Calculated properties

compound & symmetry & system & method & remark & equilibrium activation energy of diffusion by Os vacancies, from its most stable site (Os-rich) [eV] & equilibrium activation energy of diffusion by Os vacancies, from its most stable site (Al-rich) [eV] \\
\hline
cubic OsAl & Pm$\bar{3}$m & dissolved Mo, rich limits from the elemental reference phases or the onset of spontaneous vacancy formation, neglecting secondary compound phases & r2SCAN & this method missed its lab check; this route is in doubt & 5.48 & 3.21 \\